{"formula": "CdSe", "sg": "P3121, trigonal", "xc": "BLYP", "remark": "without LO-TO splitting", "highest Γ-point phonon frequency [1/cm]": 180}